First-principles data

| Compound | Space group | Method | Result |
|---|---|---|---|
| MgRhGe | P4/nmm | DFT-r2SCAN | r2SCAN electron-phonon resistivity at 300 K in the lowest-resistivity direction 24.51 micro-ohm cm; resistivity anisotropy ρ_max/ρ_min (r2SCAN) 1.12; r2SCAN electron-phonon resistivity at 77 K in the Ziman approximation 4.37 micro-ohm cm; phonon-limited (1/ρ)(dρ/dT) at T = 300 K from r2SCAN 0.357 % per K; Drude relaxation time at 300 K (r2SCAN) 8.8 fs; plasma energy ħω_p (r2SCAN) 4.68 eV |
| K2H | P-3m1, #164 | DFT-r2SCAN | r2SCAN electron-phonon resistivity at 300 K in the lowest-resistivity direction 8.05 micro-ohm cm; resistivity anisotropy ρ_max/ρ_min (r2SCAN) 63.10; r2SCAN electron-phonon resistivity at 77 K in the Ziman approximation 1.32 micro-ohm cm; phonon-limited (1/ρ)(dρ/dT) at T = 300 K from r2SCAN 0.479 % per K; Drude relaxation time at 300 K (r2SCAN) 63.0 fs; plasma energy ħω_p (r2SCAN) 2.55 eV |
| VHoB4 | P6/mmm, #191 | DFT-r2SCAN | r2SCAN electron-phonon resistivity at 300 K in the lowest-resistivity direction 8.99 micro-ohm cm; resistivity anisotropy ρ_max/ρ_min (r2SCAN) 2.46; r2SCAN electron-phonon resistivity at 77 K in the Ziman approximation 0.62 micro-ohm cm; phonon-limited (1/ρ)(dρ/dT) at T = 300 K from r2SCAN 0.517 % per K; Drude relaxation time at 300 K (r2SCAN) 26.5 fs; plasma energy ħω_p (r2SCAN) 4.06 eV |
| V5TiB8 | P-4m2, #115 | DFT-r2SCAN | r2SCAN electron-phonon resistivity at 300 K in the lowest-resistivity direction 13.39 micro-ohm cm; resistivity anisotropy ρ_max/ρ_min (r2SCAN) 1.21; r2SCAN electron-phonon resistivity at 77 K in the Ziman approximation 0.52 micro-ohm cm; phonon-limited (1/ρ)(dρ/dT) at T = 300 K 0.504 % per K; Drude relaxation time at 300 K (r2SCAN) 26.5 fs; plasma energy ħω_p (r2SCAN) 3.49 eV |
| BeNbTiZr3B9 | P3m1, #156 | DFT-r2SCAN | r2SCAN electron-phonon resistivity at 300 K in the lowest-resistivity direction 8.01 micro-ohm cm; resistivity anisotropy ρ_max/ρ_min (r2SCAN) 1.36; r2SCAN electron-phonon resistivity at 77 K in the Ziman approximation 0.39 micro-ohm cm; phonon-limited (1/ρ)(dρ/dT) at T = 300 K from r2SCAN 0.522 % per K; Drude relaxation time at 300 K (r2SCAN) 44.5 fs; plasma energy ħω_p (r2SCAN) 3.53 eV |
| GaIn2Ni3 | P-6m2, #187 | DFT-r2SCAN | r2SCAN electron-phonon resistivity at 300 K in the lowest-resistivity direction 3.55 micro-ohm cm; resistivity anisotropy ρ_max/ρ_min (r2SCAN) 7.54; r2SCAN electron-phonon resistivity at 77 K in the Ziman approximation 1.34 micro-ohm cm; phonon-limited (1/ρ)(dρ/dT) at T = 300 K from r2SCAN 0.361 % per K; Drude relaxation time at 300 K (r2SCAN) 20.7 fs; plasma energy ħω_p (r2SCAN) 5.29 eV |
| In3S4 | Fd-3m, #227 | DFT-r2SCAN | r2SCAN electron-phonon resistivity at 300 K in the lowest-resistivity direction 145.25 micro-ohm cm; resistivity anisotropy ρ_max/ρ_min (r2SCAN) 1.00; r2SCAN electron-phonon resistivity at 77 K in the Ziman approximation 27.90 micro-ohm cm; phonon-limited (1/ρ)(dρ/dT) at T = 300 K from r2SCAN 0.352 % per K; Drude relaxation time at 300 K (r2SCAN) 2.7 fs; plasma energy ħω_p (r2SCAN) 3.55 eV |
| Sc3HfAs4 | Pm-3m | DFT-r2SCAN | r2SCAN electron-phonon resistivity at 300 K in the lowest-resistivity direction 18.89 micro-ohm cm; resistivity anisotropy ρ_max/ρ_min (r2SCAN) 1.00; r2SCAN electron-phonon resistivity at 77 K in the Ziman approximation 2.56 micro-ohm cm; phonon-limited (1/ρ)(dρ/dT) at T = 300 K from r2SCAN 0.373 % per K; electron momentum relaxation time at 300 K (Drude model) 16.0 fs; plasma energy ħω_p (r2SCAN) 4.02 eV |